First-principles data

Crystal; Space group; Method; Magnitude of the valence-band spin splitting [meV]; Spin splitting ΔCB [meV]
C14H20N4S; P2_1; r2SCAN+SOC; 14; 0.00